monoclinic HfO₂, N_O–Liᵢ, charge -1, spin 1/2, on the O site with 4 Hf at a mean 2.20 Å, about C1 symmetry, nucleus: Hf with 6 O at 2.07 to 2.30 Å, 1 N at 2.16 Å and 1 Li at 2.68 Å, 3.34 Å from the atom with the most spin | DFT-HSE06 (remark: hardly checked against measurements for such a metal; this charge is never the stable one; the orbital term is left out, and may be large; the isotropic part lacks core polarization) | ¹⁷⁷Hf HFC principal value A_ii (lowest in magnitude) -0.49 MHz | ¹⁷⁷Hf principal hyperfine coupling constant (middle by magnitude) -14.2 MHz | principal component of A(¹⁷⁷Hf) with the largest absolute value -15.3 MHz